AuFSSr (space group P4/nmm); r²SCAN+SOC; mean electron mass: 0.34 m_e
MgO6WZn2 (space group R3); HSE; mean electron mass: 1.38 m_e
RbKH2Cl4 (space group I422); r²SCAN; mean electron mass: 0.43 m_e
B2NP (space group P-4m2); rSCAN; mean electron mass: 0.31 m_e
As3GeSbSiZn2 (space group P1); GGA-PBEsol; mean electron mass: 0.14 m_e
SrZrP2O8 (space group P-3); r²SCAN; mean electron mass: 0.85 m_e
S3SeTeZn5 (space group R3m); r²SCAN+D3(BJ)-ATM; mean electron mass: 0.17 m_e
BrI7O2Te2 (space group P1); LDA (remark: doubtful); mean electron mass: 0.48 m_e
CsKScBiSe4 (space group P2/m); LMBJ; mean electron mass: 0.47 m_e
BaMnWO6 (space group P312); WC (remark: doubtful); mean electron mass: 2.99 m_e
Al2Cd2O5 (space group Ima2); r²SCAN+D3(BJ); mean electron mass: 0.29 m_e
BaCl2N6Sr (space group Pm); LAK; mean electron mass: 1.08 m_e
AlInPSb (space group P2221); TASK; mean electron mass: 0.20 m_e
Ag3AsS4 (silver thioarsenate) (space group I-42m); r²SCAN; mean electron mass: 0.15 m_e
InLaSe2 (space group R3m); GGA-PBEsol; mean electron mass: 1.38 m_e
K2O5SSe (space group P1); LDA (remark: doubtful); mean electron mass: 3.19 m_e